Calculated properties

Sn6SiGe5 (Cm)
functional: HSE06
bulk modulus K: 56 GPa

CuBTeSe (Cc, no. 9)
functional: PBEsol
minimum optical phonon frequency ω_min at the Γ point (imaginary modes negative): 70.57 cm-1

AgHg2InSe4 (I-42m), -2% biaxial strain in the (001) plane
functional: rev-vdW-DF2
volume: 29.4 Å³ per atom

BaAgBr6 (R-3m)
functional: HSE06
formation energy from the elements: -0.90 eV atom⁻¹